Computed values

At the PET-OMat-S (machine-learned potential) level, cubic MgS [F4̄3m] shows an arithmetic mean of the Voigt and Reuss shear moduli of 19.55 GPa, an E_Hill of 52.48 GPa, a c11 of 70.45 GPa, a c12 of 47.74 GPa, a c44 of 28.14 GPa and an isotropic Poisson ratio (VRH) of 0.342.

According to r²SCAN, orthorhombic Ir₅Cr [Amm2] has a ΔHf of -0.05 eV atom⁻¹.